* Al₂B₄As₃PSb₂ (Cm, no. 8): hybrid DFT (HSE06) mean distance from P to its nearest neighbour 1.979 Å, mean distance from As to its nearest neighbour 2.164 Å
* Ca2InGaPN (Imm2): DFT (r2SCAN) mean distance from P to its nearest neighbour 2.344 Å